the reaction Ru(acac)2* + O* → Ru(acac)* + CH3C(O)2CHC(CH3)O* on Ru(0001), acac: acetylacetonate; rev-vdW-DF2 (remark: this method puts whole depositions too far uphill); reaction energy (each species adsorbed separately) 1.38 eV